Simulation summary

crystal  space group  theory  remark  electron effective mass m* [m0]
ordered Al$_{0.25}$Ga$_{0.75}$O  #1  PBEsol  -  0.28
Br1 N1 Sr2  #160  LDA  -  0.24
Br1 Cl1 Fr1 K1  #10  PBEsol  -  0.36
Bi1 La1 Na2 Se4  #10  LDA (VWN)  doubtful  0.24
InTlAl3Sb5  Imm2  PBEsol  doubtful: the gap is so narrow that the bands may be inverted  0.02
Ca2 Cl6 Pb1  #12  revTPSS  -  0.88
Ba3 O9 Pb1 Sn1 Zr1  #156  PBEsol  -  0.29
As1 F5 K1 O1 Rb1  #44  r2SCAN  -  0.80
Ba1 Sn2 Te3  #164  revTPSS  -  0.18
Cd2 Mn1 Te3  #186  HISS  not the ground state  0.12
Ga1 Li1 O6 Si2  #21  SCAN+rVV10  -  0.53
Al1 Cr1 S3  #36  r2SCAN+rVV10  -  1.01
Cs1 N1 O3  #160  PBEsol  -  2.53
ordered K$_{0.5}$Rb$_{0.5}$HF$_2$  #97  mBEEF  -  0.58
Cs2TlCl5  I4mm  AM05  -  0.75
Ag2 In1 O4 Sc1  #164  r2SCAN  -  0.39
La1 O9 Sr3 Y3  #146  LDA  -  0.44
As1 O4 P1  #63  r2SCAN  -  1.34
B1 Hf1 Na1 O4  #82  LDA+U  -  0.59
Ba4Mg2BiAsSb2  Pm  PBEsol  -  0.42
C1 Mg1 N2  #166  r2SCAN  -  0.94
At3 Ca1 Rb1  #194  PBEsol  -  0.24
Ge2 S7 Sc2  #12  mTASK  -  0.30
As1 Ca2 Cl1 S2 Zn2  #44  r2SCAN  -  0.25
Bi2 Mg1 Sr2  #36  r2SCAN+SOC  -  0.07
As1 B3 P1 Sb1  #8  PBEsol  -  0.29
B1 Ga4 N1 P4  #8  LDA  -  0.32
ordered NaIn$_{0.5}$Ga$_{0.5}$Se$_2$  #82  WC  -  0.21
Sc2 Te3  #11  rev-vdW-DF2  doubtful: the gap is so narrow that the bands may be inverted  0.62
Br1 Cl2 Rb1  #166  HSE06  -  0.96
Ba1 Cd1 Mg1 Te3  #63  MVS  -  0.44
Hf1 Pt1 S6 Sn1  #156  PBEsol  -  0.49